| Compound | Symmetry | System | Method | Remark | Result |
|---|---|---|---|---|---|
| reaction Cu(P(CH3)3)Cp(g) + 7/20 H2O(g) → Cu(s) + 19/20 CpH(g) + P(CH3)3(g) + 1/10 CO2(g) + 3/20 CO(g) | - | - | r2SCAN+rVV10//rev-vdW-DF2 | this method missed its lab check, putting depositions too far uphill | ΔE$_{rxn}$ (electronic) 0.04 eV; ΔG$_{rxn}$ (200 °C, each gas at 1 bar) -0.55 eV; ΔG$_{rxn}$ (300 °C, each gas at 1 bar) -0.66 eV; ΔG$_{rxn}$ (400 °C, each gas at 1 bar) -0.76 eV |
| ruthenium metal | Fm-3m | constant hydrostatic P = 8 GPa, tension ∥ [111], other σ$_{ij}$ relaxed, σ and ε referenced to the state under P alone | RPBE | past the first instability in r2SCAN | true stress in tension at 20% strain 52.9 GPa; true stress in tension at 22.5% strain 52.3 GPa; true stress in tension at 25% strain 51.1 GPa |
| tantalum interstitial in hydrogenated SiCN glass, 39 at.% hydrogen | - | for q = 0, averaged over cells with only the lowest-energy site of each counted | r2SCAN | not checked against measurements; the glass is a bond-switching model | incorporation energy with respect to bulk Ta 2.10 eV; insertion energy relative to an isolated Ta atom -5.82 eV |
| hydroxylated monoclinic-HfO$_2$(-111) carrying 2.3 terminal and 2.3 bridging OH/nm² | - | recoil ejection of O from the surface, O recoil perpendicular to and away from the surface, site 1.75 Å below the outermost atom, 3 O–Hf surface bonds, cell area 1.31 nm², 0 K | HSE06 on r2SCAN geometries | not checked against measurements | rigid dissociation energy for loss of neutral O (no atoms relaxed) 9.33 eV |
| zinc-blende GaAs | F-43m | Ir on Ga's site, net spin 1 μB at charge +1 and 2 μB at charge 0 | r2SCAN | the spin is unsure; such barriers missed their lab check, and real ones can be far lower | Marcus-theory energy barrier to electron capture, initial charge +1 0.37 eV; Marcus-theory energy barrier to hole capture, initial charge 0 0.21 eV |
| [Y(C$_2$H$_3$O$_2$)(OH)(H$_2$O)$_5$]+ (solvent: water) | - | distorted dodecahedral, singlet, ligand bound by 2 carboxyl O; ligand, in any protonation state: acetate | B3LYP-D4/C-PCM with no outer waters | - | shortest Y–ligand bond distance among the carboxyl O donors 2.443 Å; Y–O(ligand carboxyl) bond length (max.) 2.451 Å; Y–OH bond length 2.167 Å; r$_{min}$(Y–O$_{water}$) 2.425 Å; longest Y–OH2 bond length 2.453 Å |
| Co substituting for W at the (211) twin boundary in C11b WSi$_2$ | - | one segregated atom for every 0.85 nm² of boundary | RPBE | not checked against measurements | energy of the solute at its most stable segregation site minus that on a substitutional site in bulk WSi$_2$ -0.85 eV |
| alpha-Al2O3 | R-3c | C on Al's site next to a vacancy of O, net spin 1 μB at charge 0 and 2 μB at charge -1 | r2SCAN | it has rearranged away from the named sites; one charge is never the lowest (negative U); the same atoms are lower as another defect; a lower electronic state was found; such energies were too low in their lab check | vertical optical ionization energy, electron to the conduction band, initial charge state -1 5.47 eV; photon energy of vertical emission on hole capture at charge -1, if radiative 1.68 eV |
| clean C54-TiSi$_2$(001) | - | surface Ti atom (bonded to 7 Si, and to O and C of the adsorbate; level with the adsorbate-free surface's top heavy atom) beside reacted Mo(CO)6 (split into C6MoO5 (on Si and Ti) and O (on Si and Ti)), surface coverage 0.64 nm⁻² | RPBE ΔSCF on r2SCAN+rVV10 geometries | its lab check passed, but had no case like this; the thin slab distorts; the surface is metastable, as it has a lower form; other products may be lower | binding energy offset of the titanium 2p3/2 photoemission peak from the substrate's own peak 0.63 eV |
| S substituting for Si at the coincidence interface of tetragonal WSi2(110) with Ta-terminated WC-type TaN(0001) | - | one solute atom per 0.71 nm², matched at 4:9 surface cells, rotated by 0.2°, TaN strained by 3.1% and 2.3% | RPBE | not checked against measurements; an idealized interface, with no sites tried inside the TaN | energy of the solute at its most stable segregation site minus that on a substitutional site in bulk WSi$_2$ -1.20 eV |
| reaction chd* → cyclo[CH2CHCHCHCHCH]* + H* on Mo(110) precovered with 1.7 PhEt per nm² | - | 1.75 nm² cell, PhEt: ethylbenzene, chd: 1,3-cyclohexadiene | rev-vdW-DF2 | the layer rearranges into a higher form than its reference, and a lower one may exist; the search may have missed a lower arrangement of the layer | TS C···H distance (bond cleavage) 1.50 Å; magnitude of the imaginary frequency at the transition state in the rigid-slab approximation 869 cm^-1; Bader charge on the adsorbate in the transition state (net) -1.11 e; ZPE correction to E$_a$,fwd -0.12 eV |
| Ti2AlN | P63/mmc | F migration by the interstitial mechanism | r2SCAN+rVV10 on rescaled r2SCAN geometries | not checked against measurements | migration energy for three-dimensional diffusion excluding zero-point energy 5.37 eV; 3D diffusion barrier with r2SCAN zero-point correction 5.39 eV |
| ZnO:Ge (P6₃mc) with [Ge] = 8.8×10²⁰ cm⁻³ (2.08% of Zn sites) | - | without spin-orbit coupling, r2SCAN cell size and shape kept as before doping, periodically spaced neutral dopants, local point group 3m | TASK on r2SCAN geometries | the same calculation in HSE06 missed its lab check | conduction-electron optical mass m$_{opt}$ 0.507 m0; bare free-carrier plasmon energy 2.19 eV |
| amorphous In-Ga-Zn oxide (In:Ga:Zn = 3:1:1) | - | Ga atom (bonded to 5 O; 3.81 Å from the defect) at an O vacancy with one H 4.0 Å away (charge -1; as H on metal; the missing O was bonded to 2 In and 2 Zn; the metals nearest to the vacant site are Ga at 1.6 Å, In at 1.6 Å, Zn at 2.1 Å, Ga at 3.2 Å and Zn at 3.4 Å) | r2SCAN | such values missed their lab check; a learned potential made the glass; it may ionize in a larger cell; metals trap two of the electrons, and in HSE06 such forms are almost never as stable as charge +1 | ⁷¹Ga quadrupolar coupling constant C_Q 13.0 MHz; EFG asymmetry parameter η 0.49 |
| [Y(C$_4$H$_5$O$_6$)(H$_2$O)$_6$]2+ cation in aqueous media | - | dodecahedral, singlet, ligand bound by 1 alcohol OH and 1 carboxyl O, protonated at alcohol O, carboxyl O and coordinated alcohol O; ligand, in any protonation state: L-tartrate | B3LYP-D4/C-PCM with no outer waters | - | bond distance d(O–H) for the H with the most positive atomic charge 0.971 Å; zero-point energy correction 649.7 kJ/mol; co-ordination number of the yttrium centre 8 |
| 2H-tungsten(IV) selenide | - | Re$_{W}$ defect, M$_{tot}$ = 0 μ_B at q = +1, M$_{tot}$ = 1 μ_B at q = 0 | DD-r2SCAN | from an extrapolated curve; such barriers missed their lab check, and real ones can be far lower | classical barrier to electron trapping by the defect in charge state +1, from configuration-coordinate curves 0.08 eV; Marcus-theory energy barrier to electron capture, initial charge +1 0.03 eV; Marcus-theory energy barrier to hole capture, initial charge 0 0.84 eV |